Calculated properties

single Sr atom on freestanding 1H-MoS2 monolayer with two adjacent S column vacancies (four S atoms missing) was studied in r2SCAN+rVV10 (remark: not checked against measurements; assumes that the spin changes freely), where its barrier to pass through the sheet from where it lands equals 4.69 eV.
single N atom on free-standing 1L h-BN with a four-atom vacancy of one B plus its three first neighbours was studied in r2SCAN+rVV10 (remark: r2SCAN+rVV10 missed the one such barrier measured; bonds of the sheet break open; only between two bound sites, not for getting free; leaving the opening costs more; changing places with one of the sheet's atoms may be far easier), where its barrier to pass through the sheet from where it lands equals 0.01 eV.